First-principles data

orthorhombic Hg₂BeTe₃ [Cmc2₁] (temperature: 300, mass of: Hg, mass: 65.4) was studied in Boltzmann equation in r²SCAN, with Hg's mass set to 65.4, where its directionally averaged κ_L at room temperature from the r2SCAN phonon BTE with one element's mass altered equals 1.46 W/(m K), its largest principal value of the r2SCAN BTE lattice thermal conductivity tensor at room temperature with the mass of one element artificially altered equals 1.60 W/(m K), its smallest principal component of the lattice thermal conductivity tensor at room temperature from the Boltzmann transport equation with r²SCAN and a modified mass for one element equals 1.32 W/(m K), its lattice thermal conductivity anisotropy κ_max/κ_min at room temperature with one element's mass changed (BTE, r2SCAN) equals 1.21, its κ_lat (avg., isotopically pure, 300 K, r2SCAN-BTE, mass of one element modified) equals 1.46 W/(m K) and its average frequency-normalised phonon broadening at room temperature from Boltzmann transport in r2SCAN with a modified mass for one element equals 3.40 %. monoclinic CdAsP [C2] (temperature: 300, mass of: As, mass: 165.7) was studied in Boltzmann equation in r²SCAN+rVV10, with As's mass set to 165.7, where its directionally averaged κ_L at room temperature from the r2SCAN phonon BTE with one element's mass altered equals 3.77 W/(m K), its largest principal value of the r2SCAN BTE lattice thermal conductivity tensor at room temperature with the mass of one element artificially altered equals 5.21 W/(m K), its smallest principal component of the lattice thermal conductivity tensor at room temperature from the Boltzmann transport equation with r²SCAN and a modified mass for one element equals 2.99 W/(m K), its lattice thermal conductivity anisotropy κ_max/κ_min at room temperature with one element's mass changed (BTE, r2SCAN) equals 1.74, its κ_lat (avg., isotopically pure, 300 K, r2SCAN-BTE, mass of one element modified) equals 3.80 W/(m K) and its average frequency-normalised phonon broadening at room temperature from Boltzmann transport in r2SCAN with a modified mass for one element equals 1.40 %. Within Boltzmann equation in r²SCAN, with Si's mass set to 72.6, orthorhombic Bi₂SiO₅ [Cmc2₁] (temperature: 300, mass of: Si, mass: 72.6) is found to have a directionally averaged κ_L at room temperature from the r2SCAN phonon BTE with one element's mass altered of 1.86 W/(m K), a largest principal value of the r2SCAN BTE lattice thermal conductivity tensor at room temperature with the mass of one element artificially altered of 2.84 W/(m K), a smallest principal component of the lattice thermal conductivity tensor at room temperature from the Boltzmann transport equation with r²SCAN and a modified mass for one element of 1.13 W/(m K), a lattice thermal conductivity anisotropy κ_max/κ_min at room temperature with one element's mass changed (BTE, r2SCAN) of 2.51, a κ_lat (avg., isotopically pure, 300 K, r2SCAN-BTE, mass of one element modified) of 1.86 W/(m K) and an average frequency-normalised phonon broadening at room temperature from Boltzmann transport in r2SCAN with a modified mass for one element of 4.15 %. Within Boltzmann equation in r²SCAN, with Ba's mass set to 1, orthorhombic BaW₂O₆ [Cmcm] (temperature: 300, mass of: Ba, mass: 1.0) (remark: without scattering by electrons; metallic, and in good metals electrons carry most of the heat; the lattice part leaves out scattering by electrons, so may be too high) is found to have a directionally averaged κ_L at room temperature from the r2SCAN phonon BTE with one element's mass altered of 19.91 W/(m K), a largest principal value of the r2SCAN BTE lattice thermal conductivity tensor at room temperature with the mass of one element artificially altered of 31.80 W/(m K), a smallest principal component of the lattice thermal conductivity tensor at room temperature from the Boltzmann transport equation with r²SCAN and a modified mass for one element of 12.80 W/(m K), a lattice thermal conductivity anisotropy κ_max/κ_min at room temperature with one element's mass changed (BTE, r2SCAN) of 2.48, a κ_lat (avg., isotopically pure, 300 K, r2SCAN-BTE, mass of one element modified) of 20.09 W/(m K) and a κ_L along a at room temperature (BTE, r2SCAN, one element's mass modified) of 12.80 W/(m K). Within Boltzmann equation in r²SCAN, with O's mass set to 64, CaCu2O4 [I41/a] (temperature: 300, mass of: O, mass: 64.0) is found to have a directionally averaged κ_L at room temperature from the r2SCAN phonon BTE with one element's mass altered of 9.34 W/(m K), a largest principal value of the r2SCAN BTE lattice thermal conductivity tensor at room temperature with the mass of one element artificially altered of 11.82 W/(m K), a smallest principal component of the lattice thermal conductivity tensor at room temperature from the Boltzmann transport equation with r²SCAN and a modified mass for one element of 8.10 W/(m K), a lattice thermal conductivity anisotropy κ_max/κ_min at room temperature with one element's mass changed (BTE, r2SCAN) of 1.46, a κ_lat (avg., isotopically pure, 300 K, r2SCAN-BTE, mass of one element modified) of 9.40 W/(m K) and an average frequency-normalised phonon broadening at room temperature from Boltzmann transport in r2SCAN with a modified mass for one element of 0.92 %. half-Heusler ZrPtSn (temperature: 300, mass of: Pt, mass: 105.0) was studied in Boltzmann equation in r²SCAN, with Pt's mass set to 105, where its directionally averaged κ_L at room temperature from the r2SCAN phonon BTE with one element's mass altered equals 18.25 W/(m K), its largest principal value of the r2SCAN BTE lattice thermal conductivity tensor at room temperature with the mass of one element artificially altered equals 18.25 W/(m K), its smallest principal component of the lattice thermal conductivity tensor at room temperature from the Boltzmann transport equation with r²SCAN and a modified mass for one element equals 18.25 W/(m K), its lattice thermal conductivity anisotropy κ_max/κ_min at room temperature with one element's mass changed (BTE, r2SCAN) equals 1.00, its κ_lat (avg., isotopically pure, 300 K, r2SCAN-BTE, mass of one element modified) equals 19.34 W/(m K) and its average frequency-normalised phonon broadening at room temperature from Boltzmann transport in r2SCAN with a modified mass for one element equals 0.41 %. trigonal CaMgZnP₂ [P3m1] (temperature: 300, mass of: Zn, mass: 24.3) was studied in Boltzmann equation in r²SCAN+rVV10, with Zn's mass set to 24.3, where its directionally averaged κ_L at room temperature from the r2SCAN phonon BTE with one element's mass altered equals 7.59 W/(m K), its largest principal value of the r2SCAN BTE lattice thermal conductivity tensor at room temperature with the mass of one element artificially altered equals 8.04 W/(m K), its smallest principal component of the lattice thermal conductivity tensor at room temperature from the Boltzmann transport equation with r²SCAN and a modified mass for one element equals 6.71 W/(m K), its lattice thermal conductivity anisotropy κ_max/κ_min at room temperature with one element's mass changed (BTE, r2SCAN) equals 1.20, its κ_lat (avg., isotopically pure, 300 K, r2SCAN-BTE, mass of one element modified) equals 7.74 W/(m K) and its average frequency-normalised phonon broadening at room temperature from Boltzmann transport in r2SCAN with a modified mass for one element equals 1.45 %. Within Boltzmann equation in r²SCAN+rVV10, with Ge's mass set to 12, trigonal Ge₂Te₃ [P-31m] (temperature: 300, mass of: Ge, mass: 12.0) (remark: without scattering by electrons) is found to have a directionally averaged κ_L at room temperature from the r2SCAN phonon BTE with one element's mass altered of 3.09 W/(m K), a largest principal value of the r2SCAN BTE lattice thermal conductivity tensor at room temperature with the mass of one element artificially altered of 3.94 W/(m K), a smallest principal component of the lattice thermal conductivity tensor at room temperature from the Boltzmann transport equation with r²SCAN and a modified mass for one element of 1.39 W/(m K), a lattice thermal conductivity anisotropy κ_max/κ_min at room temperature with one element's mass changed (BTE, r2SCAN) of 2.84, a κ_lat (avg., isotopically pure, 300 K, r2SCAN-BTE, mass of one element modified) of 3.16 W/(m K) and a κ_L along a at room temperature (BTE, r2SCAN, one element's mass modified) of 3.94 W/(m K). Within Boltzmann equation in r²SCAN, with Al's mass set to 80, orthorhombic Sm₂AlS [Cmcm] (temperature: 300, mass of: Al, mass: 80.0) (remark: without scattering by electrons; metallic, and in good metals electrons carry most of the heat; the lattice part leaves out scattering by electrons, so may be too high) is found to have a directionally averaged κ_L at room temperature from the r2SCAN phonon BTE with one element's mass altered of 5.50 W/(m K), a largest principal value of the r2SCAN BTE lattice thermal conductivity tensor at room temperature with the mass of one element artificially altered of 7.09 W/(m K), a smallest principal component of the lattice thermal conductivity tensor at room temperature from the Boltzmann transport equation with r²SCAN and a modified mass for one element of 3.47 W/(m K), a lattice thermal conductivity anisotropy κ_max/κ_min at room temperature with one element's mass changed (BTE, r2SCAN) of 2.04, a κ_lat (avg., isotopically pure, 300 K, r2SCAN-BTE, mass of one element modified) of 5.72 W/(m K) and a κ_L along a at room temperature (BTE, r2SCAN, one element's mass modified) of 5.94 W/(m K). Within Boltzmann equation in r²SCAN, with Mg's mass set to 65.4, tetragonal Mg₂TeSe [P-4m2] (temperature: 300, mass of: Mg, mass: 65.4) is found to have a directionally averaged κ_L at room temperature from the r2SCAN phonon BTE with one element's mass altered of 10.76 W/(m K), a largest principal value of the r2SCAN BTE lattice thermal conductivity tensor at room temperature with the mass of one element artificially altered of 11.32 W/(m K), a smallest principal component of the lattice thermal conductivity tensor at room temperature from the Boltzmann transport equation with r²SCAN and a modified mass for one element of 9.65 W/(m K), a lattice thermal conductivity anisotropy κ_max/κ_min at room temperature with one element's mass changed (BTE, r2SCAN) of 1.17, a κ_lat (avg., isotopically pure, 300 K, r2SCAN-BTE, mass of one element modified) of 11.20 W/(m K) and an average frequency-normalised phonon broadening at room temperature from Boltzmann transport in r2SCAN with a modified mass for one element of 0.91 %. Within Boltzmann equation in r²SCAN+rVV10, with Se's mass set to 127.6, tetragonal Ga₄GeSb₂Se [I-42m] (temperature: 300, mass of: Se, mass: 127.6) is found to have a directionally averaged κ_L at room temperature from the r2SCAN phonon BTE with one element's mass altered of 10.93 W/(m K), a largest principal value of the r2SCAN BTE lattice thermal conductivity tensor at room temperature with the mass of one element artificially altered of 10.98 W/(m K), a smallest principal component of the lattice thermal conductivity tensor at room temperature from the Boltzmann transport equation with r²SCAN and a modified mass for one element of 10.83 W/(m K), a lattice thermal conductivity anisotropy κ_max/κ_min at room temperature with one element's mass changed (BTE, r2SCAN) of 1.01, a κ_lat (avg., isotopically pure, 300 K, r2SCAN-BTE, mass of one element modified) of 11.10 W/(m K) and an average frequency-normalised phonon broadening at room temperature from Boltzmann transport in r2SCAN with a modified mass for one element of 0.99 %. SrLaMgTaO6 [P21] (temperature: 300, mass of: Sr, mass: 138.9) was studied in Boltzmann equation in r²SCAN, with Sr's mass set to 138.9, where its directionally averaged κ_L at room temperature from the r2SCAN phonon BTE with one element's mass altered equals 3.61 W/(m K), its largest principal value of the r2SCAN BTE lattice thermal conductivity tensor at room temperature with the mass of one element artificially altered equals 3.78 W/(m K), its smallest principal component of the lattice thermal conductivity tensor at room temperature from the Boltzmann transport equation with r²SCAN and a modified mass for one element equals 3.52 W/(m K), its lattice thermal conductivity anisotropy κ_max/κ_min at room temperature with one element's mass changed (BTE, r2SCAN) equals 1.08, its κ_lat (avg., isotopically pure, 300 K, r2SCAN-BTE, mass of one element modified) equals 3.62 W/(m K) and its average frequency-normalised phonon broadening at room temperature from Boltzmann transport in r2SCAN with a modified mass for one element equals 2.87 %. Within Boltzmann equation in r²SCAN+rVV10, with Li's mass set to 63.5, monoclinic Li₂Ba₂ThS₅ [C2/m] (temperature: 300, mass of: Li, mass: 63.5) is found to have a directionally averaged κ_L at room temperature from the r2SCAN phonon BTE with one element's mass altered of 1.82 W/(m K), a largest principal value of the r2SCAN BTE lattice thermal conductivity tensor at room temperature with the mass of one element artificially altered of 2.77 W/(m K), a smallest principal component of the lattice thermal conductivity tensor at room temperature from the Boltzmann transport equation with r²SCAN and a modified mass for one element of 1.19 W/(m K), a lattice thermal conductivity anisotropy κ_max/κ_min at room temperature with one element's mass changed (BTE, r2SCAN) of 2.33, a κ_lat (avg., isotopically pure, 300 K, r2SCAN-BTE, mass of one element modified) of 1.85 W/(m K) and an average frequency-normalised phonon broadening at room temperature from Boltzmann transport in r2SCAN with a modified mass for one element of 2.89 %. wurtzite-derived Mg₂SbN₃ (temperature: 300, mass of: Sb, mass: 31.0) was studied in Boltzmann equation in r²SCAN, with Sb's mass set to 31, where its directionally averaged κ_L at room temperature from the r2SCAN phonon BTE with one element's mass altered equals 63.78 W/(m K), its largest principal value of the r2SCAN BTE lattice thermal conductivity tensor at room temperature with the mass of one element artificially altered equals 72.00 W/(m K), its smallest principal component of the lattice thermal conductivity tensor at room temperature from the Boltzmann transport equation with r²SCAN and a modified mass for one element equals 56.78 W/(m K), its lattice thermal conductivity anisotropy κ_max/κ_min at room temperature with one element's mass changed (BTE, r2SCAN) equals 1.27, its κ_lat (avg., isotopically pure, 300 K, r2SCAN-BTE, mass of one element modified) equals 67.86 W/(m K) and its average frequency-normalised phonon broadening at room temperature from Boltzmann transport in r2SCAN with a modified mass for one element equals 0.42 %. Within Boltzmann equation in r²SCAN, with Ga's mass set to 27, tetragonal CuZn₂GaS₄ [I-42m] (temperature: 300, mass of: Ga, mass: 27.0) is found to have a directionally averaged κ_L at room temperature from the r2SCAN phonon BTE with one element's mass altered of 13.01 W/(m K), a largest principal value of the r2SCAN BTE lattice thermal conductivity tensor at room temperature with the mass of one element artificially altered of 13.48 W/(m K), a smallest principal component of the lattice thermal conductivity tensor at room temperature from the Boltzmann transport equation with r²SCAN and a modified mass for one element of 12.77 W/(m K), a lattice thermal conductivity anisotropy κ_max/κ_min at room temperature with one element's mass changed (BTE, r2SCAN) of 1.06, a κ_lat (avg., isotopically pure, 300 K, r2SCAN-BTE, mass of one element modified) of 13.18 W/(m K) and an average frequency-normalised phonon broadening at room temperature from Boltzmann transport in r2SCAN with a modified mass for one element of 2.27 %. defect chalcopyrite ZnGa₂Te₄ [I-4] (temperature: 300, mass of: Zn, mass: 300.0) was studied in Boltzmann equation in r²SCAN, with Zn's mass set to 300, where its directionally averaged κ_L at room temperature from the r2SCAN phonon BTE with one element's mass altered equals 3.38 W/(m K), its largest principal value of the r2SCAN BTE lattice thermal conductivity tensor at room temperature with the mass of one element artificially altered equals 3.43 W/(m K), its smallest principal component of the lattice thermal conductivity tensor at room temperature from the Boltzmann transport equation with r²SCAN and a modified mass for one element equals 3.27 W/(m K), its lattice thermal conductivity anisotropy κ_max/κ_min at room temperature with one element's mass changed (BTE, r2SCAN) equals 1.05, its κ_lat (avg., isotopically pure, 300 K, r2SCAN-BTE, mass of one element modified) equals 3.57 W/(m K) and its average frequency-normalised phonon broadening at room temperature from Boltzmann transport in r2SCAN with a modified mass for one element equals 0.80 %. TlSe-type TlInS₂ (temperature: 300, grain: 20, mass of: In, mass: 300.0) was studied in Boltzmann equation in r²SCAN+rVV10, with In's mass set to 300, where its directionally averaged κ_L at room temperature from the r2SCAN phonon BTE with one element's mass altered equals 0.81 W/(m K), its largest principal value of the r2SCAN BTE lattice thermal conductivity tensor at room temperature with the mass of one element artificially altered equals 1.57 W/(m K), its smallest principal component of the lattice thermal conductivity tensor at room temperature from the Boltzmann transport equation with r²SCAN and a modified mass for one element equals 0.42 W/(m K), its lattice thermal conductivity anisotropy κ_max/κ_min at room temperature with one element's mass changed (BTE, r2SCAN) equals 3.74, its κ_lat (avg., isotopically pure, 300 K, r2SCAN-BTE, mass of one element modified) equals 0.81 W/(m K) and its average frequency-normalised phonon broadening at room temperature from Boltzmann transport in r2SCAN with a modified mass for one element equals 6.74 %. SrW4O12 [Im-3m] (temperature: 300, grain: 20, mass of: Sr, mass: 300.0) was studied in Boltzmann equation in r²SCAN+rVV10, with Sr's mass set to 300 (remark: without scattering by electrons; metallic, and in good metals electrons carry most of the heat; the lattice part leaves out scattering by electrons, so may be too high), where its directionally averaged κ_L at room temperature from the r2SCAN phonon BTE with one element's mass altered equals 17.78 W/(m K), its largest principal value of the r2SCAN BTE lattice thermal conductivity tensor at room temperature with the mass of one element artificially altered equals 17.78 W/(m K), its smallest principal component of the lattice thermal conductivity tensor at room temperature from the Boltzmann transport equation with r²SCAN and a modified mass for one element equals 17.78 W/(m K), its lattice thermal conductivity anisotropy κ_max/κ_min at room temperature with one element's mass changed (BTE, r2SCAN) equals 1.00, its κ_lat (avg., isotopically pure, 300 K, r2SCAN-BTE, mass of one element modified) equals 17.86 W/(m K) and its κ_L along a at room temperature (BTE, r2SCAN, one element's mass modified) equals 17.78 W/(m K). Within Boltzmann equation in r²SCAN, with Sc's mass set to 175, orthorhombic CaSc₂O₄ [Cmcm] (temperature: 300, mass of: Sc, mass: 175.0) is found to have a directionally averaged κ_L at room temperature from the r2SCAN phonon BTE with one element's mass altered of 8.82 W/(m K), a largest principal value of the r2SCAN BTE lattice thermal conductivity tensor at room temperature with the mass of one element artificially altered of 12.43 W/(m K), a smallest principal component of the lattice thermal conductivity tensor at room temperature from the Boltzmann transport equation with r²SCAN and a modified mass for one element of 6.61 W/(m K), a lattice thermal conductivity anisotropy κ_max/κ_min at room temperature with one element's mass changed (BTE, r2SCAN) of 1.88, a κ_lat (avg., isotopically pure, 300 K, r2SCAN-BTE, mass of one element modified) of 8.85 W/(m K) and an average frequency-normalised phonon broadening at room temperature from Boltzmann transport in r2SCAN with a modified mass for one element of 1.89 %. Within Boltzmann equation in r²SCAN, with Ga's mass set to 27, GaAl2P3 [Imm2] (temperature: 300, grain: 20, mass of: Ga, mass: 27.0) is found to have a directionally averaged κ_L at room temperature from the r2SCAN phonon BTE with one element's mass altered of 95.01 W/(m K), a largest principal value of the r2SCAN BTE lattice thermal conductivity tensor at room temperature with the mass of one element artificially altered of 96.77 W/(m K), a smallest principal component of the lattice thermal conductivity tensor at room temperature from the Boltzmann transport equation with r²SCAN and a modified mass for one element of 91.96 W/(m K), a lattice thermal conductivity anisotropy κ_max/κ_min at room temperature with one element's mass changed (BTE, r2SCAN) of 1.05, a κ_lat (avg., isotopically pure, 300 K, r2SCAN-BTE, mass of one element modified) of 95.98 W/(m K) and an average frequency-normalised phonon broadening at room temperature from Boltzmann transport in r2SCAN with a modified mass for one element of 0.29 %. monoclinic Ag₂In₂Te₃S [C2] (temperature: 300, mass of: Ag, mass: 63.5) was studied in Boltzmann equation in r²SCAN+rVV10, with Ag's mass set to 63.5, where its directionally averaged κ_L at room temperature from the r2SCAN phonon BTE with one element's mass altered equals 1.01 W/(m K), its largest principal value of the r2SCAN BTE lattice thermal conductivity tensor at room temperature with the mass of one element artificially altered equals 1.11 W/(m K), its smallest principal component of the lattice thermal conductivity tensor at room temperature from the Boltzmann transport equation with r²SCAN and a modified mass for one element equals 0.85 W/(m K), its lattice thermal conductivity anisotropy κ_max/κ_min at room temperature with one element's mass changed (BTE, r2SCAN) equals 1.30, its κ_lat (avg., isotopically pure, 300 K, r2SCAN-BTE, mass of one element modified) equals 1.01 W/(m K) and its average frequency-normalised phonon broadening at room temperature from Boltzmann transport in r2SCAN with a modified mass for one element equals 5.66 %. CaGa4O7 [C2/c] (temperature: 300, mass of: Ca, mass: 10.0) was studied in Boltzmann equation in r²SCAN, with Ca's mass set to 10, where its directionally averaged κ_L at room temperature from the r2SCAN phonon BTE with one element's mass altered equals 8.03 W/(m K), its largest principal value of the r2SCAN BTE lattice thermal conductivity tensor at room temperature with the mass of one element artificially altered equals 10.83 W/(m K), its smallest principal component of the lattice thermal conductivity tensor at room temperature from the Boltzmann transport equation with r²SCAN and a modified mass for one element equals 6.54 W/(m K), its lattice thermal conductivity anisotropy κ_max/κ_min at room temperature with one element's mass changed (BTE, r2SCAN) equals 1.65, its κ_lat (avg., isotopically pure, 300 K, r2SCAN-BTE, mass of one element modified) equals 8.08 W/(m K) and its average frequency-normalised phonon broadening at room temperature from Boltzmann transport in r2SCAN with a modified mass for one element equals 1.28 %. Within Boltzmann equation in r²SCAN, with Cd's mass set to 9, tetragonal CdBe₄Te₅ [I-4m2] (temperature: 300, mass of: Cd, mass: 9.0) is found to have a directionally averaged κ_L at room temperature from the r2SCAN phonon BTE with one element's mass altered of 21.80 W/(m K), a largest principal value of the r2SCAN BTE lattice thermal conductivity tensor at room temperature with the mass of one element artificially altered of 26.39 W/(m K), a smallest principal component of the lattice thermal conductivity tensor at room temperature from the Boltzmann transport equation with r²SCAN and a modified mass for one element of 12.61 W/(m K), a lattice thermal conductivity anisotropy κ_max/κ_min at room temperature with one element's mass changed (BTE, r2SCAN) of 2.09, a κ_lat (avg., isotopically pure, 300 K, r2SCAN-BTE, mass of one element modified) of 26.46 W/(m K) and an average frequency-normalised phonon broadening at room temperature from Boltzmann transport in r2SCAN with a modified mass for one element of 0.54 %. tetragonal HgCd₄Te₅ [I-4] (temperature: 300, mass of: Hg, mass: 112.4) was studied in Boltzmann equation in r²SCAN+rVV10, with Hg's mass set to 112.4, where its directionally averaged κ_L at room temperature from the r2SCAN phonon BTE with one element's mass altered equals 2.09 W/(m K), its largest principal value of the r2SCAN BTE lattice thermal conductivity tensor at room temperature with the mass of one element artificially altered equals 2.17 W/(m K), its smallest principal component of the lattice thermal conductivity tensor at room temperature from the Boltzmann transport equation with r²SCAN and a modified mass for one element equals 1.94 W/(m K), its lattice thermal conductivity anisotropy κ_max/κ_min at room temperature with one element's mass changed (BTE, r2SCAN) equals 1.12, its κ_lat (avg., isotopically pure, 300 K, r2SCAN-BTE, mass of one element modified) equals 2.10 W/(m K) and its average frequency-normalised phonon broadening at room temperature from Boltzmann transport in r2SCAN with a modified mass for one element equals 4.01 %.